First-principles data

Q: What does DFT (r2SCAN) give for Zr4Ti4Cu3Ag (Cm)?
A: The density of states within about 0.4 eV of the Fermi level is 0.728 states/eV per atom and the energy of mixing from ZrTiAg and ZrTiCu in the I4mm structure is 14.67 meV/atom.

Task: estimate the HSEsol result for F substituting for O (6-fold site) in Na2MgIrO4 (P2/m) (1 in 16).
Answer: density of states within about 0.4 eV of the Fermi level 0.009 states/eV per atom, net spin moment of the cell 3 μB and largest spin moment on one atom 0.595 μB

Task: estimate the DFT (PBEsol) result for a neutral copper-on-indium antisite in NbCuIn2 (P4/mmm) (32-atom host supercell).
Answer: density of states within about 0.4 eV of the Fermi level 0.327 states/eV per atom

Q: What does DFT (LDA) give for Cr16Si2Al9 (C2/m) (small pair separation)?
A: The density of states within about 0.4 eV of the Fermi level is 0.743 states/eV per atom.

Task: estimate the AM05 result for a tantalum-on-palladium substitution in Cu3Au-type PdCu3 (substituted fraction x = 1/8).
Answer: density of states within about 0.4 eV of the Fermi level 0.427 states/eV per atom

Task: estimate the r²SCAN+D3(BJ)-ATM result for the neutral platinum vacancy (next to 10 Pt and 2 Rh) in Rh2Pt7 (P-31m) (27-atom host supercell).
Answer: density of states within about 0.4 eV of the Fermi level 1.420 states/eV per atom

Task: estimate the DFT (r2SCAN) result for Mn4Fe2Pt2PdNi (I4mm).
Answer: density of states within about 0.4 eV of the Fermi level 0.561 states/eV per atom, spin polarisation near the Fermi level -49.61 % and largest spin moment on one atom 4.175 μB

Task: estimate the DFT (PBEsol) result for a substitutional vanadium atom in bcc iron (Im-3m) (substituted fraction x = 1/32) (remark: doubtful).
Answer: density of states within about 0.4 eV of the Fermi level 0.883 states/eV per atom, spin polarisation near the Fermi level 32.51 %, net spin moment of the cell 64.5 μB and largest spin moment on one atom 2.371 μB

Q: What does vdW-DF2 give for a neutral La vacancy in BaLaTe2 (P63/mmc) (32-atom cell)?
A: The density of states within about 0.4 eV of the Fermi level is 0.534 states/eV per atom.

Q: What does DFT (PBEsol) give for TiNi3Si4 (Pmc21)?
A: The density of states within about 0.4 eV of the Fermi level is 0.443 states/eV per atom.

Q: What does vdW-DF3-opt2 give for a palladium-on-molybdenum substitution (site 1 of 2) in delta3-molybdenum mononitride (substituted fraction x = 1/16)?
A: The density of states within about 0.4 eV of the Fermi level is 0.406 states/eV per atom.

Task: estimate the DFT (r2SCAN) result for ScZrF6 (Fm-3m).
Answer: density of states within about 0.4 eV of the Fermi level 0.610 states/eV per atom

Task: estimate the DFT (r2SCAN) result for a zinc-on-palladium substitution (site 2 of 3) in Hf3Pd5 (P4/mmm) (substituted fraction x = 1/20).
Answer: density of states within about 0.4 eV of the Fermi level 0.495 states/eV per atom

Task: estimate the OFR2 result for TaW3S2Se6 (P3m1).
Answer: density of states within about 0.4 eV of the Fermi level 0.201 states/eV per atom

Task: estimate the DFT (PBEsol) result for InRhCu10 (Cm).
Answer: density of states within about 0.4 eV of the Fermi level 0.363 states/eV per atom and energy of mixing from RhCu5 and InCu5 in the Amm2 structure -48.16 meV/atom

Task: estimate the DFT (r2SCAN) result for MgZrRhNi (F-43m).
Answer: density of states within about 0.4 eV of the Fermi level 0.639 states/eV per atom

Task: estimate the DFT (PBEsol) result for the neutral yttrium vacancy (next to 1 Sn and 5 Te) in Y5SnTe4 (I4/m) (30-atom host supercell).
Answer: density of states within about 0.4 eV of the Fermi level 0.379 states/eV per atom

Task: estimate the DFT (PBEsol) result for Ti8C5 (R-3m).
Answer: density of states within about 0.4 eV of the Fermi level 0.501 states/eV per atom

Task: estimate the r²SCAN+SOC result for Sc2FeSi2 (C2/m).
Answer: density of states within about 0.4 eV of the Fermi level 0.600 states/eV per atom

Q: What does LDA (VWN) give for ScPd2Ag (P4/mmm)?
A: The density of states within about 0.4 eV of the Fermi level is 0.569 states/eV per atom.

Q: What does MS0 give for a platinum-on-nickel substitution in CuAl2-type Ta2Ni (substituted fraction x = 1/8)?
A: The density of states within about 0.4 eV of the Fermi level is 0.858 states/eV per atom.

Task: estimate the DFT (LDA) result for MgRh3In2 (P4/mmm).
Answer: density of states within about 0.4 eV of the Fermi level 0.301 states/eV per atom

Q: What does mBEEF give for a neutral Mo-on-Pd antisite (site 2 of 2) in MoPd3 (I4/mmm) (36-atom cell)?
A: The density of states within about 0.4 eV of the Fermi level is 0.782 states/eV per atom.

Task: estimate the hybrid DFT (HSE06) result for a neutral Sr interstitial in SrPd2In (R-3m) (32-atom cell).
Answer: density of states within about 0.4 eV of the Fermi level 0.402 states/eV per atom

Q: What does LAK give for VSnS2Se2 (Pm)?
A: The density of states within about 0.4 eV of the Fermi level is 0.300 states/eV per atom, the spin polarisation near the Fermi level is 71.56 % and the largest spin moment on one atom is 1.302 μB.

Task: estimate the BEEF-vdW result for CrMn2Al (P4/mmm) (remark: doubtful).
Answer: density of states within about 0.4 eV of the Fermi level 1.131 states/eV per atom, spin polarisation near the Fermi level -30.12 % and largest spin moment on one atom 2.961 μB

Q: What does rVV10 give for a bismuth-on-tin substitution in NbV2Sn2S10 (P-3m1) (substituted fraction x = 1/6)?
A: The density of states within about 0.4 eV of the Fermi level is 0.540 states/eV per atom, the spin polarisation near the Fermi level is 54.59 % and the largest spin moment on one atom is 1.146 μB.

Q: What does DFT (r2SCAN) give for a neutral titanium-on-tin antisite in Zr2TiSn (P4/mmm) (32-atom host supercell)?
A: The density of states within about 0.4 eV of the Fermi level is 1.131 states/eV per atom.

Task: estimate the SCAN result for Ta substituting for Sc (13-fold site) in Sc5P4O (I4) (20% Ta).
Answer: density of states within about 0.4 eV of the Fermi level 0.431 states/eV per atom

Task: estimate the AM05 result for the neutral niobium vacancy (14-fold site) in Ta2Nb2W7Mo (P3m1) (36-atom host supercell).
Answer: density of states within about 0.4 eV of the Fermi level 0.572 states/eV per atom

Q: What does hybrid DFT (HSE06) give for NiAgIn4 (P4/mmm)?
A: The density of states within about 0.4 eV of the Fermi level is 0.332 states/eV per atom.

Q: What does DFT (PBEsol) give for Ca2Y4HfTiP8 (C2/m)?
A: The density of states within about 0.4 eV of the Fermi level is 0.195 states/eV per atom and the energy of mixing from CaY2HfP4 and CaY2TiP4 in the P2/m structure is 1.754 meV/atom.